Computed values

HSE06 hybrid DFT run on CdSn4Te5 [#79], (110) surface, t_film = 20.9 Å finished: computed energy band gap = 0.26 eV
HSE06 hybrid DFT run on Ti2Si5C7 [#160] finished: computed width of the largest electronic gap close to EF = 1.717 eV, computed electronic gap between occupied and empty levels = 1.717 eV